| compound | symmetry | system | method | surface formation energy [J/m2] |
|---|---|---|---|---|
| RbKBrI | P4/mmm, #123 | (110) face, 6.9 Å thick film | GGA-PBEsol | 0.10 |
| SrAl2TiO6 | C2/c, #15 | (010) face, 11.0 Å thick film | GGA-PBEsol | 1.99 |